Simulation summary

transition-state theory on HSE06-D3(BJ)//r²SCAN+rVV10 gives the reaction Si2H6(g) → SiH3* + SiH3* (dissociative adsorption; the two halves go to facing atoms of two dimer rows) at whichever two nearby dimer atoms give the lowest path (bare Si and bare Si) on clean Si(001)-2×1 at an in-plane strain of +3.0% (2.51 nm² surface cell) (remark: r2SCAN+rVV10 missed its lab check on barriers; a bare dimer is flat rather than buckled in some state; a barrierless path may exist; a spin crossing wasn't calculated; its electronic state is in doubt; on this stretched face a flat dimer may be lower) a common logarithm of the barrier-crossing frequency per free site, in s⁻¹, from the gas at 1 Torr and 400 °C of 3.2, a common logarithm of the barrier-crossing frequency per free site, in s⁻¹, from the gas at 1 Torr and 600 °C of 3.1, a common logarithm of the barrier-crossing frequency per free site, in s⁻¹, from the gas at 1 Torr and 800 °C of 3.1, a common logarithm of the barrier-crossing frequency per free site, in s⁻¹, from the gas at 1 Torr and 1000 °C of 3.1, a log10(k/s⁻¹) from the adsorbed state at 400 °C of 8.2 and a log10(k/s⁻¹) from the adsorbed state at 600 °C of 9.3. optB88-vdW//rev-vdW-DF2 gives the dissociation of SiBrCl2* into SiBrCl* and Cl* on Si-terminated hexagonal MoSi2(10-11) (remark: the same calculation in rev-vdW-DF2 missed its lab check; the surface itself rearranges) an activation energy (Ea) relative to the adsorbed reactant state of 0.34 eV.